First-principles data

With r2SCAN meta-GGA, we obtain for InIrO4 (space group #14) an avg. Bader vol. (In) of 11.8 Å3, an avg. Bader vol. (Ir) of 11.5 Å3 and an avg. Bader vol. (O) of 11.8 Å3. Calculations on La3VO6 (space group #36) with r2SCAN+U yield an avg. Bader vol. (La) of 18.9 Å3, an avg. Bader vol. (V) of 10.3 Å3 and an avg. Bader vol. (O) of 15.5 Å3. With r2SCAN+rVV10, we obtain for zinc monoantimonide (ZnSb) (space group #14) an avg. Bader vol. (Zn) of 17.6 Å3 and an avg. Bader vol. (Sb) of 32.7 Å3. With r2SCAN meta-GGA, we obtain for Sc3Au2Ga3 (space group P-62m) an avg. Bader vol. (Sc) of 11.2 Å3, an avg. Bader vol. (Au) of 26.0 Å3 and an avg. Bader vol. (Ga) of 22.0 Å3. With r2SCAN meta-GGA, we obtain for Ce3SiN5 (space group I4/mcm) an avg. Bader vol. (Ce) of 16.2 Å3, an avg. Bader vol. (Si) of 3.3 Å3 and an avg. Bader vol. (N) of 13.6 Å3. With r2SCAN meta-GGA, we obtain for ErTl3 (space group Pm-3m) an avg. Bader vol. (Er) of 18.5 Å3 and an avg. Bader vol. (Tl) of 28.5 Å3. Calculations on PdAgGa3 (space group #12) with r2SCAN meta-GGA yield an avg. Bader vol. (Pd) of 18.1 Å3, an avg. Bader vol. (Ag) of 19.8 Å3 and an avg. Bader vol. (Ga) of 15.8 Å3. With r2SCAN meta-GGA, we obtain for SrBi2Ta2O9 (space group I4/mmm) an avg. Bader vol. (Sr) of 15.3 Å3, an avg. Bader vol. (Bi) of 19.0 Å3, an avg. Bader vol. (Ta) of 8.8 Å3 and an avg. Bader vol. (O) of 13.0 Å3. Calculations on Ba6MgAg3 (space group #11) with r2SCAN meta-GGA yield an avg. Bader vol. (Ba) of 43.0 Å3, an avg. Bader vol. (Mg) of 49.4 Å3 and an avg. Bader vol. (Ag) of 48.4 Å3. Calculations on TiAl3-type HfGa3 with r2SCAN meta-GGA yield an avg. Bader vol. (Hf) of 14.9 Å3 and an avg. Bader vol. (Ga) of 17.4 Å3. With r2SCAN meta-GGA, we obtain for La5Sn2C2 (space group Pbam) an avg. Bader vol. (La) of 27.0 Å3, an avg. Bader vol. (Sn) of 43.3 Å3 and an avg. Bader vol. (C) of 17.0 Å3. With r2SCAN+rVV10, we obtain for C2H12FN6O3P (space group Cm) an avg. Bader vol. (C) of 4.5 Å3, an avg. Bader vol. (H) of 2.7 Å3, an avg. Bader vol. (P) of 2.9 Å3, an avg. Bader vol. (O) of 16.9 Å3, an avg. Bader vol. (N) of 17.3 Å3 and an avg. Bader vol. (F) of 17.9 Å3.